DFT results

formula	system	functional	remark	result
Mg guest atoms at the symmetric (11-21)[1-100] tilt boundary of hcp Ru	on Ru sites, solute coverage 4.77 atoms/nm²	PBEsol + Landauer transport	the same calculation in r2SCAN missed its lab check on pure metals' clean boundaries; the solute changed the boundary's structure; may not be converged	increase in resistance-area product over the clean boundary 0.263 fΩ m²; ASR (area-specific resistance) 0.660 fΩ m²; R̄ 50.8 %; ballistic Landauer conductance per unit area 0.7699 ×10¹⁵ S/m²
W dopant at a symmetric tilt grain boundary in bcc Mo (Σ17, boundary plane (530), rotation axis [001])	on Mo sites, solute coverage 3.46 atoms/nm²	LAK + Landauer transport	the same calculation in r2SCAN missed its lab check on pure metals' clean boundaries; the solute hardly binds there; the solute's site lies off the boundary plane; may not be converged	increase in resistance-area product over the clean boundary -0.002 fΩ m²; ASR (area-specific resistance) 0.935 fΩ m²; R̄ 52.0 %; ballistic Landauer conductance per unit area 0.5559 ×10¹⁵ S/m²
Si at the Σ11 (332)[1-10] symmetric tilt grain boundary in fcc Cu	substituting for Cu, 0.83 solute atoms per nm²	PBEsol + Landauer transport	the same calculation in r2SCAN missed its lab check on pure metals' clean boundaries; may not be converged	increase in resistance-area product over the clean boundary 0.017 fΩ m²; ASR (area-specific resistance) 0.199 fΩ m²; R̄ 18.2 %; ballistic Landauer conductance per unit area 0.9174 ×10¹⁵ S/m²
fluorine occupying interstitial sites at the (101) twin boundary of MnP-structured NiSi	areal solute density 0.99 atoms/nm²	LAK + Landauer transport	the same calculation in r2SCAN missed its lab check on pure metals' clean boundaries; a lower structure may exist; may not be converged	increase in resistance-area product over the clean boundary 0.29 fΩ m²
C interstitial at the asymmetric Σ27 (1 -4 1)/(-11 -4 5) grain boundary in fcc Ir (35.4° misorientation)	MLIP stability rank 2/148 (rank 1 most stable), solute coverage 1.06 atoms/nm²	PBEsol + Landauer transport	the same calculation in r2SCAN missed its lab check on pure metals' clean boundaries	increase in resistance-area product over the clean boundary 0.034 fΩ m²; ASR (area-specific resistance) 0.644 fΩ m²; mean electron reflection probability for incidence from the (1 -4 1) grain 57.3 %; mean electron reflection probability for incidence from the (-11 -4 5) grain 56.6 %; ballistic Landauer conductance per unit area 0.8835 ×10¹⁵ S/m²
Cu segregated to the Σ3 (112)[1-10] coherent twin STGB in body-centred cubic W	on W sites, solute coverage 8.13 atoms/nm²	PBEsol + SOC + Landauer transport	the same calculation in r2SCAN missed its lab check on pure metals' clean boundaries; the functionals differ widely on the added resistance; may not be converged	increase in resistance-area product over the clean boundary 0.15 fΩ m²; ASR (area-specific resistance) 1.34 fΩ m²; R̄ 51.1 %; ballistic Landauer conductance per unit area 0.3824 ×10¹⁵ S/m²
substitutional Mn on the Ni site at the Σ5(210)[001] symmetric tilt grain boundary of CsCl-type NiAl	areal solute density 1.36 atoms/nm²	r²SCAN + Landauer transport	this method missed its lab check on pure metals' clean boundaries; what a magnetic solute adds depends strongly on the functional; may not be converged	increase in resistance-area product over the clean boundary 0.138 fΩ m²; ASR (area-specific resistance) 0.955 fΩ m²; R̄ 49.3 %; ballistic Landauer conductance per unit area 0.5160 ×10¹⁵ S/m²
silicon-containing Σ = 3 (111)[1-10] symmetrical tilt (coherent twin) boundary in face-centred cubic Al	on Al sites, solute coverage 2.89 atoms/nm²	LAK + Landauer transport	the same calculation in r2SCAN missed its lab check on pure metals' clean boundaries; the solute hardly binds there; the solute's site lies off the boundary plane; may not be converged	increase in resistance-area product over the clean boundary 0.094 fΩ m²; ASR (area-specific resistance) 0.228 fΩ m²; R̄ 23.9 %; ballistic Landauer conductance per unit area 1.046 ×10¹⁵ S/m²
Co at the Σ9 symmetric tilt GB in fcc Rh with boundary plane (221) and tilt axis [1-10]	on Rh sites, solute coverage 1.15 atoms/nm²	LDA + Landauer transport	the same calculation in r2SCAN missed its lab check on pure metals' clean boundaries; what a magnetic solute adds depends strongly on the functional; may not be converged	increase in resistance-area product over the clean boundary -0.002 fΩ m²; ASR (area-specific resistance) 0.404 fΩ m²; R̄ 47.6 %; ballistic Landauer conductance per unit area 1.177 ×10¹⁵ S/m²